{"compound": "C-type yttrium(III) oxide", "system": "O interstitial, charge +1, spin 1/2, about C1 symmetry, nucleus: O with 4 Y at 2.26 to 2.37 Å, 3.75 Å from the atom with the most spin", "method": "HSE06", "isotropic hyperfine parameter a for ¹⁷O [MHz]": -2.14, "anisotropic ¹⁷O hyperfine coupling constant b (A∥ = a + 2b) [MHz]": -2.52, "eQV_zz/h at the ¹⁷O nucleus [MHz]": -0.65, "nuclear quadrupole coupling asymmetry η": 0.73, "N↑ − N↓ in the atom's Voronoi cell [electrons]": 0.013, "local p-channel spin population (PAW-sphere projection) [electrons]": 0.012}